With DFT-r2SCAN, we obtain for a Zn atom (bonded to 4 O; 2.35 Å from the defect) at interstitial H (charge +1; as a hydroxyl; nearest metals Ga at 2.2 Å, Zn at 2.3 Å, Zn at 2.4 Å, In at 3.1 Å and Ga at 3.1 Å) in a-InGaZnO$_{4}$ at a low density of 4.75 g/cm³ (remark: such values missed their lab check; a learned potential made the glass; includes a lasting rearrangement of the glass) a ⁶⁷Zn quadrupole coupling constant (C_Q) of 12.1 MHz and an asymmetry η$_{Q}$ of the quadrupole coupling tensor of 0.87.